DFT (r2SCAN) run on K4PtO5 [C2] finished: K_0 = 31 GPa
r2SCAN+rVV10 run on Hg3Mo8Se16 [P-3m1] finished: K_0 = 42 GPa
DFT (r2SCAN) run on TlTi2OTe2 [P4/mmm] finished: K_0 = 50 GPa
DFT (PBEsol) run on Cu12AsSe3S2 [P-1] finished: K_0 = 64 GPa
DFT (r2SCAN) run on Ca2RuNbO6 [P21/c] finished: K_0 = 185 GPa
r2SCAN+rVV10 run on AlSi2C2N [P3m1] finished: K_0 = 222 GPa
DFT (r2SCAN) run on TlMg7RhSn15O40 [Pm] finished: K_0 = 152 GPa
DFT (r2SCAN) run on Ba3Ge4S [I4/mcm] finished: K_0 = 38 GPa
DFT (r2SCAN) run on TiPt5Si [P4/mmm] finished: K_0 = 246 GPa
r2SCAN+rVV10 run on AgGaTeSe [I212121] finished: K_0 = 52 GPa
r2SCAN+rVV10 run on ScMgBi2 [P-3m1] finished: K_0 = 52 GPa
r2SCAN+rVV10 run on CsScO2 [P4/nmm] finished: K_0 = 56 GPa
DFT (r2SCAN) run on TiV2Tc2 [R-3m] finished: K_0 = 219 GPa
DFT (r2SCAN) run on Ce7SnO16 [Fm-3m] finished: K_0 = 191 GPa
DFT (r2SCAN) run on Fe11B3 [Fm-3m] finished: K_0 = 182 GPa
DFT (r2SCAN) run on MgPt2Si [P63/mmc] finished: K_0 = 162 GPa
DFT (r2SCAN) run on CsDyMgSe3 [Cmcm] finished: K_0 = 25 GPa
DFT (r2SCAN) run on LuBiSc2(BO3)4 [P1] finished: K_0 = 123 GPa
DFT-LDA run on ScCu2Si2 [I4/mmm] finished: K_0 = 144 GPa
DFT (r2SCAN) run on KLa3S2F6 [P4mm] finished: K_0 = 69 GPa
DFT (r2SCAN) run on Nb2S3 [P-6m2] finished: K_0 = 49 GPa
DFT (r2SCAN) run on Zr3Pt [Pm-3n] finished: K_0 = 137 GPa
r2SCAN+rVV10 run on Al2VTe4 [R-3m] finished: K_0 = 30 GPa
r2SCAN+rVV10 run on CsTl(SeH)2 [I4/m] finished: K_0 = 13 GPa